When the ligand transfer F* + Si(CH3)3(NMe2) → NMe2* + SiF(CH3)3, which hands NMe2 to a top Zr atom (originally bonded to 6 F) on (100)-oriented β-ZrF4 surface (1.54 nm² cell) is calculated with r2SCAN+rVV10, the length of the new N-Zr bond in the product is 1.99 Å.